DFT results

DFT-r2SCAN run on Ag6ZnGa (P-1) finished: hyperbolic bandwidth = 0.00 eV, mean imaginary part of the interband dielectric function from 800 to 2500 nm = 40
DFT-r2SCAN run on Cu6Ga (R-3) finished: hyperbolic bandwidth = 0.00 eV, mean imaginary part of the interband dielectric function from 800 to 2500 nm = 22